Calculated properties

## Hf5Se3S (Cm)
optPBE-vdW results
E_form: -1.00 eV/atom

## MgTiFe4 (F-43m), +0.5% uniaxial strain along [111]
GGA-PBEsol results
remark: doubtful
magnetic moment: 0.89 μ_B/atom